DFT results

compound	case	theory	remark	⁶⁹Ga isotropic hyperfine coupling [MHz]	Ga-69 dipolar hyperfine constant A_dip (A∥ = A_iso + 2A_dip) [MHz]
monoclinic gallium oxide	nearest-neighbor Li(i)–C(O) pair, charge 0, spin 1/2, on the O site with 4 Ga at a mean 2.01 Å, about C1 symmetry, nucleus: Ga with 5 O at 1.89 to 2.14 Å, 1 C at 2.00 Å and 1 Li at 2.27 Å, 2.0 Å from the atom with the most spin	hybrid DFT (HSE06)	this charge is never the stable one; the isotropic part lacks core polarization	-118	2.77
α-gallium nitride	nearest-neighbor Li(Ga)–F(N) pair, charge +1, spin 1/2, about Cs symmetry, nucleus: Ga with 4 N at 1.93 to 1.94 Å, 1.94 Å from the atom with the most spin	hybrid DFT (HSE06)	the isotropic part lacks core polarization	-106	1.34